At the HISS level, the Pb6S2SeTe3(010) surface (space group C2/m, No. 12) (slab thickness = 19.7 Å) shows a conduction band minimum below the vacuum level of 3.94 eV.

According to LDA, the (010) surface of Ag2CrGaF8 (space group Cmmm) (3.8 Å film) has a conduction band minimum below the vacuum level of 5.33 eV.

According to HISS, the Ga3AlSeTe5(010) surface (space group Cm, No. 8) (slab thickness = 8.3 Å) has a conduction band minimum below the vacuum level of 3.80 eV.

At the vdW-DF3-opt1 level, the (010) surface of Pb5SnS6 (space group C2/m) (12.5 Å film) shows a conduction band minimum below the vacuum level of 3.51 eV.

According to r²SCAN+D3(BJ)-ATM, a 2D form of SnSSe (space group C2/m, No. 12) (1 monolayer) has a conduction band minimum below the vacuum level of 5.27 eV.

According to r²SCAN+D3(BJ)-ATM, a sheet of YBr3 (space group R-3) (4 layers) has a conduction band minimum below the vacuum level of 3.35 eV.

At the optPBE-vdW level, the Cd3Zn2S2Se3(11-20) surface (space group R3m, No. 160) (slab thickness = 6.1 Å) shows a conduction band minimum below the vacuum level of 4.29 eV.

According to PBE0@PBE, the (100) surface of Li2CN2 (space group I4/mmm) (7.3 Å film) has a conduction band minimum below the vacuum level of 0.85 eV.

According to r2SCAN, a 2D form of Hf2Ti2SnS10 has a conduction band minimum below the vacuum level of 5.68 eV.

At the WC level, a sheet of Mg2SeI2 shows a conduction band minimum below the vacuum level of 3.42 eV.

According to LDA, Sn substituting for Al in a sheet of AlCl3 (1 in 8) has a conduction band minimum below the vacuum level of 5.90 eV.

At the r²SCAN+D3(BJ) level, a 2D form of PtSSe (space group P-3m1, No. 164) (1 monolayer) (remark: doubtful) shows a conduction band minimum below the vacuum level of 4.12 eV.